DFT results

| Compound | Symmetry | Method | Result | lab value |
|---|---|---|---|---|
| L12 Pt3Pb | Pm-3m | DFT (r2SCAN) | theoretical density 19.19 g/cc; ΔE vs. competing phases 35 meV per atom; cohesive energy (E_coh) 5.08 eV/atom; DOS(EF) 0.29 per eV per atom | - |
| KCd2IO6 | R3 | DFT (r2SCAN) | theoretical density 5.65 g/cc; ΔE vs. competing phases -4 meV per atom; cohesive energy (E_coh) 3.16 eV/atom | - |
| KAu5 | P6/mmm | DFT-PBE | theoretical density 12.82 g/cc; ΔE vs. competing phases -66 meV per atom; cohesive energy (E_coh) 2.91 eV/atom; DOS(EF) 0.24 per eV per atom | - |
| LiOH | No. 129 | DFT (r2SCAN) | theoretical density 1.51 g/cc; ΔE vs. competing phases -74 meV per atom; cohesive energy (E_coh) 3.89 eV/atom | density 1.46 g/cm³ (293 K), cohesive energy 1111.1 kJ/mol (standard enthalpy of atomisation at 298 K) |
| DyCo2RuB2 | No. 65 | DFT (r2SCAN) | theoretical density 9.67 g/cc; ΔE vs. competing phases 22 meV per atom; DOS(EF) 0.50 per eV per atom | - |
| BaY2Au3Ge3 | No. 164 | DFT-PBE | theoretical density 8.76 g/cc; cohesive energy (E_coh) 4.19 eV/atom; DOS(EF) 0.45 per eV per atom | - |
| K2PtPb | No. 194 | r2SCAN+rVV10 | theoretical density 6.92 g/cc; cohesive energy (E_coh) 2.95 eV/atom; DOS(EF) 0.69 per eV per atom | - |
| Ba2Pt2SiAs | No. 4 | DFT (r2SCAN) | theoretical density 8.41 g/cc; ΔE vs. competing phases -14 meV per atom; cohesive energy (E_coh) 4.96 eV/atom; DOS(EF) 0.31 per eV per atom | - |
| La2O2BrCl | No. 99 | DFT (r2SCAN) | theoretical density 5.67 g/cc; ΔE vs. competing phases 5 meV per atom; cohesive energy (E_coh) 6.09 eV/atom | - |
| Dy2Ru3Ge5 | P4/mnc | DFT (r2SCAN) | theoretical density 9.58 g/cc; ΔE vs. competing phases 8 meV per atom; DOS(EF) 0.29 per eV per atom | - |
| GaAlO3 | R-3 | DFT (r2SCAN) | theoretical density 5.30 g/cc; ΔE vs. competing phases 13 meV per atom; cohesive energy (E_coh) 5.68 eV/atom | - |
| Zr2CBr2 | R-3m | rev-vdW-DF2 | theoretical density 5.87 g/cc; ΔE vs. competing phases -106 meV per atom; DOS(EF) 0.26 per eV per atom | - |
| BaSi2 | No. 191 | DFT-PBE | theoretical density 4.24 g/cc; ΔE vs. competing phases 35 meV per atom; cohesive energy (E_coh) 4.01 eV/atom; DOS(EF) 0.67 per eV per atom | BaSi2 (orthorhombic BaSi2 type, Pnma): density 3.54 g/cm³ |
| Lu3Ga5O12 | Ia-3d | DFT (r2SCAN) | theoretical density 7.85 g/cc; ΔE vs. competing phases -24 meV per atom; cohesive energy (E_coh) 5.85 eV/atom | - |
| Nb2TcRhAs2 | No. 26 | DFT (r2SCAN) | theoretical density 9.58 g/cc; cohesive energy (E_coh) 5.61 eV/atom; DOS(EF) 0.288 per eV per atom | - |
| Tb2Pd2Pb | P4/mbm | DFT (r2SCAN) | theoretical density 10.91 g/cc; ΔE vs. competing phases -43 meV per atom; DOS(EF) 0.53 per eV per atom | - |
| Mg2HfNi2 | I4mm | DFT (r2SCAN) | theoretical density 6.93 g/cc; cohesive energy (E_coh) 4.06 eV/atom; DOS(EF) 0.554 per eV per atom | - |
| SrCaO2 | No. 166 | DFT (r2SCAN) | theoretical density 4.30 g/cc; ΔE vs. competing phases 29 meV per atom; cohesive energy (E_coh) 5.45 eV/atom | - |
| La4Rh7Tl6 | No. 229 | DFT (r2SCAN) | theoretical density 11.22 g/cc; ΔE vs. competing phases 88 meV per atom; cohesive energy (E_coh) 4.33 eV/atom; DOS(EF) 0.61 per eV per atom | - |
| Cs2PdCl4 | No. 123 | r2SCAN+rVV10 | theoretical density 3.39 g/cc; ΔE vs. competing phases 1 meV per atom; cohesive energy (E_coh) 3.30 eV/atom | density 3.39 g/cm³ (tetragonal) |
| orthorhombic GeSe | - | r2SCAN+rVV10 | theoretical density 5.32 g/cc; ΔE vs. competing phases 29 meV per atom; cohesive energy (E_coh) 3.59 eV/atom | density 5.56 g/cm³ (orthorhombic), cohesive energy 642 kJ/mol (heats of formation) |
| B2 ScPt | - | DFT-PBE | theoretical density 11.06 g/cc; cohesive energy (E_coh) 6.05 eV/atom; DOS(EF) 0.63 per eV per atom | - |
| VO(AsO4) | C2 | r2SCAN+rVV10 | theoretical density 4.26 g/cc; ΔE vs. competing phases 12 meV per atom; cohesive energy (E_coh) 5.07 eV/atom | - |
| BaAgBi | No. 59 | r2SCAN+rVV10 | theoretical density 7.61 g/cc; cohesive energy (E_coh) 3.34 eV/atom; DOS(EF) 0.18 per eV per atom | - |
| CsTaV2O8 | P21/m | DFT (r2SCAN) | theoretical density 4.39 g/cc; ΔE vs. competing phases -22 meV per atom; cohesive energy (E_coh) 6.13 eV/atom | - |
| Cs2AgSbF6 | No. 160 | r2SCAN+rVV10 | theoretical density 5.22 g/cc; ΔE vs. competing phases 131 meV per atom; cohesive energy (E_coh) 3.75 eV/atom | - |
| B2 IrAl | - | DFT (r2SCAN) | theoretical density 13.58 g/cc; ΔE vs. competing phases -132 meV per atom; cohesive energy (E_coh) 6.40 eV/atom; DOS(EF) 0.18 per eV per atom | density 13.709 g/cm³ (X-ray) |
| quartz-type GeO2 | - | DFT (r2SCAN) | theoretical density 4.26 g/cc; ΔE vs. competing phases 58 meV per atom; cohesive energy (E_coh) 4.95 eV/atom | density 4.228 g/cm³ (hexagonal, α-quartz type), cohesive energy 4.9094 eV per atom (hexagonal, 0 K) |
| MoSe2 | No. 190 | optB86b-vdW | theoretical density 6.57 g/cc; ΔE vs. competing phases 13 meV per atom | MoSe2 (P63/mmc): density 6.9 g/cm³ |
| Mg3I5Cl | No. 157 | r2SCAN+rVV10 | theoretical density 4.18 g/cc; ΔE vs. competing phases 21 meV per atom; cohesive energy (E_coh) 2.93 eV/atom | - |
| AcPd2Ga2 | I4/mmm | DFT (r2SCAN) | theoretical density 9.27 g/cc; ΔE vs. competing phases 33 meV per atom; cohesive energy (E_coh) 4.30 eV/atom; DOS(EF) 0.75 per eV per atom | - |
| CsHf2N3 | P-3m1 | DFT (r2SCAN) | theoretical density 9.64 g/cc; ΔE vs. competing phases 3 meV per atom; cohesive energy (E_coh) 6.10 eV/atom | - |